* amorphous hydrogenated silicon with 10 at.% hydrogen content (simulated as H$_{12}$Si$_{108}$), one N2 molecule, at one cell's bottleneck, in a ring of 11 Si atoms, centred 1.91 Å from the nearest atom of the undisturbed glass, closest contact N to H 2.22 Å: r²SCAN+rVV10 (remark: not checked against measurements; a learned potential made the glass; bonds of the glass change; for the intact gas, which may also react with the glass; the gas is partly an ion, which semilocal DFT favours) permeation energy barrier ΔE$_{perm}$ (top of the easiest pathway through the glass, with the free gas as zero) 3.79 eV, bottleneck energy of the easiest diffusion path through the glass, relative to the most stable site 4.05 eV, change in the permeation barrier due to zero-point motion 0.04 eV
* clean α-Al$_2$O$_3$(0001), surface Al atom (bonded to 3 O, and to Cl of the adsorbate; 0.3 Å above the adsorbate-free surface's top heavy atom) beside intact adsorbed SiMe3Cl, coverage 0.73 per nm²: HSE06 ΔSCF on r²SCAN+rVV10 geometries (remark: its lab check passed, but had no case like this; its calibration, in a metal, may not carry over; at best metastable, as a reacted form is lower) BE(Al 2p3/2) relative to E$_{vac}$ of the surface prior to adsorption (single-line experimental calibration) 78.61 eV
* tetragonal Ta$_2$Si (I4/mcm), tantalum self-interstitial: r2SCAN (remark: this method missed its lab check on diffusion in compounds; its lowest form is Ta on Si's site plus Si interstitial) migration barrier in the basal plane 1.47 eV, sum of defect formation energy and basal-plane migration barrier, stoichiometric crystal at 300 °C 8.99 eV, basal-plane migration barrier relative to the lowest metastable state on the path 0.81 eV, migration energy along the c axis 1.42 eV, Q∥c (formation plus migration), stoichiometric crystal at 300 °C 8.94 eV, migration energy along c, referenced to the lowest-energy metastable state on the migration path 0.76 eV
* 4H-SiC, interstitial fluorine complexed with boron substituting for carbon, 4H polytype, charge +1, spin 1/2, on the quasi-cubic site of C, about Cs symmetry, nucleus: C with 4 Si at 1.89 to 1.90 Å, 3.05 Å from the atom with the most spin, mean of 2 alike: PBEsol on HSE06 geometries ¹³C Fermi contact term a 9.17 MHz, dipolar part of the ¹³C hyperfine interaction, (A∥ − A$_{iso}$)/2 5.44 MHz, spin-up minus spin-down electron count in the atom's Voronoi cell 0.051 electrons
* amorphous InGaZnO4 (cooled at 270 K/ps), O atom (bonded to 1 In, 1 Ga and 1 Zn; 3.43 Å from the defect) at an O vacancy (charge +2; the missing O was bonded to 1 In, 1 Ga and 1 Zn; nearest metals In at 2.6 Å, Zn at 2.7 Å, Zn at 2.8 Å, Ga at 2.9 Å and In at 3.1 Å): r2SCAN (remark: not checked against measurements; a learned potential made the glass; includes a lasting rearrangement of the glass; without the cell's charged background, about 0.2 eV higher per unit of positive charge; with the core hole its sign may differ) initial-state O 1s core-level shift (CLS) from the mean O binding energy in the defect-free film 0.36 eV, initial-state contribution to the O 1s binding energy shift, referenced to the same atom with no defect present 0.32 eV
* splitting of a free V(O)H molecule into neutral VH and O fragments: r²SCAN-D4//ωB97X-D3(BJ) (remark: not checked against measurements) dissociation energy at 0 K 6.46 eV
* dissociative attachment process e + TaCl$_3$(NH$_2$) → Cl + TaCl$_2$(NH$_2$)⁻ in the gas phase: B2GP-PLYP-D3(BJ)//ωB97X-D3(BJ) (remark: not checked against measurements; a ground state's spin is unsure) reaction threshold energy from thermochemistry at 0 K 3.58 eV
* Mn substituted for Si at the (011) twin boundary in TiSi$_2$ (C54 structure), 0.88 solute atoms per nm², with a the shortest axis and c the longest: r²SCAN + Landauer transport (remark: this method missed its lab check on pure metals' clean boundaries; what a magnetic solute adds depends strongly on the functional; the functionals differ on the solute's moment; may not be converged) AR_↑ 2.31 fΩ m², spin-down specific resistance 1.98 fΩ m²
* model of the native oxide film on cobalt, wurtzite CoO(0001) with bridging OH at a surface density of 5.7 nm⁻², reaction aniline → NHPh* + H* (by N-H scission), 1.40 nm² cell, gas at 10 Pa: transition-state theory on HSE06-D3(BJ)//r²SCAN+rVV10 (remark: r2SCAN+rVV10 missed its lab check on sticking probabilities; a lower path may exist; includes a rearrangement of the surface; with estimated vibrations) log10 of the forward rate constant from the adsorbed state (s⁻¹) at 250 °C 3.0
* In$_2$O$_3$ in the amorphous state, In atom (bonded to 6 O; 3.78 Å from the defect) at an O vacancy holding two H (charge 0; as two H on metals; the missing O was bonded to 4 In; nearest metals In at 2.1 Å, In at 2.4 Å, In at 2.7 Å, In at 2.8 Å and In at 3.5 Å): LAK on r²SCAN geometries (remark: such values missed their lab check, which had only other elements; a learned potential made the glass; includes a lasting rearrangement of the glass) C_Q (e²qQ/h) of ¹¹⁵In 161 MHz
* half-monolayer (2×1) phase of O in triply coordinated sites on Mo(110), surface Mo atom (bonded to 2 O and 10 Mo, and to O of the adsorbate; 1.1 Å below the adsorbate-free surface's top heavy atom; one of 2 alike) beside intact adsorbed MoO2Cl2, coverage 0.89 per nm²: PBEsol ΔSCF on r²SCAN+rVV10 geometries (remark: its lab check passed, but had no case like this; partly dissociated, with a bond stretched by over 18%) Mo 3d5/2 BE (vs. E$_F$, one-point calibration to experiment) 228.33 eV, Mo 3d5/2 relative binding energy (substrate line set to zero) 0.43 eV
* hexagonal La$_2$O$_3$ (P$\bar{3}$m1), aluminum substituting for lanthanum, charge -1, spin 1/2, about Cs symmetry, nucleus: Al with 4 O at 1.79 to 1.81 Å, part of the defect, 3.92 Å from the atom with the most spin: PBEsol on HSE06 geometries (remark: the cell is far too small for this state) e²qQ/h of ²⁷Al 8.44 MHz, spin-up minus spin-down electron count in the atom's Voronoi cell 0.004 electrons
* GaN (P63mc), cleavage on the (10-10) plane, wurtzite structure, cut between atomic planes 1.84 Å apart, with Ga and N outermost on both sides: r2SCAN (remark: on a k-mesh that may miss the band edges) computed energy gap E$_g$ with the separation across the cleavage plane rigidly increased by 0.15 Å 2.25 eV, computed energy gap E$_g$ with the separation across the cleavage plane rigidly increased by 0.3 Å 2.16 eV, computed energy gap E$_g$ with the separation across the cleavage plane rigidly increased by 0.45 Å 2.06 eV, computed energy gap E$_g$ with the separation across the cleavage plane rigidly increased by 0.6 Å 1.93 eV, computed energy gap E$_g$ with the separation across the cleavage plane rigidly increased by 0.8 Å 1.75 eV, computed energy gap E$_g$ with the separation across the cleavage plane rigidly increased by 1.05 Å 1.53 eV
* 5-layer stack of MoS2 in AbA BcB AbA BcB CaC stacking, sites lettered from the bottom, anions in capitals: rev-vdW-DF2 with spin-orbit coupling (remark: not checked against measurements) vacuum-aligned CBM at fractional position 0.56 along Γ→K (top-side vacuum reference) -4.686 eV, layer 1 contribution to the CBM (layers counted from the bottom) 11 %, layer 2 contribution to the CBM (layers counted from the bottom) 24 %, layer 3 contribution to the CBM (layers counted from the bottom) 40 %, layer 4 contribution to the CBM (layers counted from the bottom) 20 %, layer 5 contribution to the CBM (layers counted from the bottom) 4 %
* the reaction BN* → B* + N* on Si-terminated MnP-type RhSi(011) (axes b < a < c): optB88-vdW//rev-vdW-DF2 (remark: the same calculation in rev-vdW-DF2 missed its lab check) transition-state energy relative to the adsorbed reactant 2.87 eV
* hexagonal YAuSn (P6$_3$mc), r2SCAN structure: r2SCAN Fermi velocity averaged over the Fermi surface 5.60 ×10⁵ m/s
* reaction InCl(PH$_3$)(g) + e⁻ → InCl(g) + PH$_3$⁺(g) + 2e⁻: PBE0-D3(BJ)//ωB97X-D3(BJ) (remark: not checked against measurements) reaction threshold energy from thermochemistry at 0 K 9.94 eV
* nitrogen–oxygen-vacancy complex in the vicinity of the Si(001)–HfO$_2$ interface, 0.3 Å into the amorphous HfO2 from interface 1, the upper (001) face of Si against HfO2: HSE06 (remark: one site in one model; the defect moves or rebonds away from this site; a nearby site is lower; not checked against measurements) binding energy referenced to a single N atom in vacuum (n-type limit with E$_F$ at the Si CBM, positive for exothermic binding) 7.16 eV
* gaseous MoCp(CO)2(NO), name: dicarbonyl(cyclopentadienyl)(nitrosyl)molybdenum: ωB97M-V//ωB97X-D3(BJ) (remark: not checked against measurements; the double hybrid and the other functionals disagree) ionisation energy (vertical) 7.74 eV, AIE 7.39 eV
* the gas-phase ion-pair formation e⁻ + SnHF2 → SnHF⁺ + F⁻ + e⁻: ωB97M-V//ωB97X-D3(BJ) (remark: not checked against measurements) reaction threshold energy from thermochemistry at 0 K 9.52 eV
* transition state in the aqueous cleavage of the Ta-O bond of TaO(OH)2-OTaO(OH)2 (a cluster model of Ta2O5) by acid hydrolysis with H3O⁺, 6 further explicit waters, etchant at 1 mol/L, hydrolysis; at this point: Ta-O breaks: B3LYP-D4/C-PCM distance between the central Ta and the leaving O 3.509 angstrom, imaginary frequency magnitude 52 cm⁻¹
* alpha-SnO (P4/nmm), gallium substituting for tin: r²SCAN+rVV10 QTAIM charge of the Ga atom with the defect in the -1 charge state 0.79 e
* initially bare Al(111), after adsorbing 1.2 Cl per nm², 0.83 nm² cell: r²SCAN+rVV10 (remark: from a provisional projection) bond-averaged Cl-Al ICOHP for added Cl atoms with Al coordination number 1 -6.09 eV, avg. Cl-Al bond order from ICOBI, added Cl on 1 Al 0.73
* amorphous multicomponent oxide with In, Ga and Zn cations in a mole ratio of 1:3:6, Zn atom (bonded to 4 O; 2.79 Å from the defect) at interstitial H (charge -1; as a hydroxyl; nearest metals Zn at 2.5 Å, Zn at 2.5 Å, Zn at 2.6 Å, Zn at 2.8 Å and Zn at 3.0 Å): r2SCAN (remark: not checked against measurements; a learned potential made the glass; it may ionize in a larger cell; metals trap two of the electrons, and in HSE06 such forms are almost never as stable as charge +1; without the cell's charged background, about 0.2 eV higher per unit of positive charge; with the core hole its sign may differ) initial-state Zn 1s core-level shift (CLS) from the mean Zn binding energy in the defect-free film 0.16 eV, initial-state contribution to the Zn 1s binding energy shift, referenced to the same atom with no defect present 0.02 eV
* gaseous MoO(OMe)2⁻, doublet, anion of: dimethoxooxomolybdenum: ωB97M-V//ωB97X-D3(BJ) electronic energy of the S = 3/2 state relative to the S = 1/2 state 0.37 eV
* amorphous multicomponent oxide with In, Ga and Zn cations in a mole ratio of 1:3:2, Ga atom (bonded to 4 O; 2.97 Å from the defect) at interstitial H (charge -1; as H on metal; nearest metals Ga at 1.6 Å, Zn at 2.0 Å, Ga at 2.6 Å, Ga at 2.9 Å and Ga at 3.0 Å): HSE06 on r²SCAN geometries (remark: such values missed their lab check; a learned potential made the glass; usually not the lowest form at this charge) C_Q(⁷¹Ga) -22.6 MHz
* gas-phase dissociative ionization e⁻ + MgH(NEtMe) → MgH + NEtMe⁺ (rearranged) + 2 e⁻: B2GP-PLYP-D3(BJ)//ωB97X-D3(BJ) (remark: not checked against measurements) reaction threshold energy from thermochemistry at 0 K 8.16 eV
* free pair of neutral xenon and rhenium atoms, lowest electronic state found, head-on collision, by centre-of-mass energy: scalar-relativistic Hartree-Fock (remark: not checked against measurements; lacks spin-orbit coupling, which matters here) distance of closest approach at 1 eV 2.930 angstrom, distance of closest approach at 3 eV 2.403 angstrom, distance of closest approach at 10 eV 1.964 angstrom, distance of closest approach at 30 eV 1.635 angstrom, distance of closest approach at 100 eV 1.306 angstrom
* dissociative electron attachment to gas-phase TeO$_2$Cl$_2$ yielding O⁻ and TeOCl$_2$: r²SCAN-D4//ωB97X-D3(BJ) (remark: not checked against measurements) reaction threshold energy from thermochemistry at 0 K 0.61 eV
* gaseous Hf(NMe2)(OH), name: (dimethylamido)(hydroxo)hafnium: ωB97M-V//ωB97X-D3(BJ) spin degeneracy of the electronic ground state 1
* gas-phase reaction RhF3 + H2 → RhHF2 + HF: transition-state theory on PBE0-D3(BJ) (remark: not checked against measurements; oxidative addition wasn't searched) base-10 logarithm of the per-molecule reaction rate in s⁻¹ at 200 °C and p(co-reactant) = 100 Pa 1.9, base-10 logarithm of the per-molecule reaction rate in s⁻¹ at 300 °C and p(co-reactant) = 100 Pa 2.2, base-10 logarithm of the per-molecule reaction rate in s⁻¹ at 400 °C and p(co-reactant) = 100 Pa 2.5
* bond scission of adsorbed CH$_2$C(CH)OH that gives CH$_2$C(CH)O* and H* on ruthenium (0001): optB88-vdW//rev-vdW-DF2 (remark: the same calculation in rev-vdW-DF2 missed its lab check) transition-state energy relative to the adsorbed reactant 0.68 eV